Computed values

We ran HISS on InZnHf [P63/mmc, #194] and found that its electronic DOS in a window of about ±0.2 eV centered on the Fermi energy is 0.235 states/eV per atom.
We ran DFT (LDA) on Sr6AlFeO2 [Fm-3m] (-1.5% uniaxial strain along [111], other dimensions held) and found that its electronic DOS in a window of about ±0.2 eV centered on the Fermi energy is 1.223 states/eV per atom, its spin polarization near E_F is -53.79 % and its maximum spin magnetic moment on a single atom is 2.760 μ_B.